First-principles data

Formula & System & Theory & Calculated lowest direct band-gap energy E$_{dir}$ [eV] & experiment \\
\hline
tetragonal AgInS$_2$ & -1.5% (001) biaxial strain & HSE06 & 1.515 & unstrained AgInS2 (chalcopyrite, I-42d): band gap 1.87 eV (300 K) \\